Formula, Space group, Case, Method, Remark, Isotropic hf interaction constant a of ⁶⁹Ga [MHz], "b(⁶⁹Ga) (axial hf term, A∥ = a + 2b) [MHz]"
wurtzite GaN, P63mc, "Ge on Ga's site next to Mn on Ga's site, charge +1, spin 2, about C1 symmetry, nucleus: Ga with 4 N at 1.93 to 1.95 Å, 3.21 Å from the atom with the most spin", r2SCAN on HSE06 geometries, the isotropic part lacks core polarization; in a test radical the isotropic part was over 25% off the all-electron value, 18.2, 1.10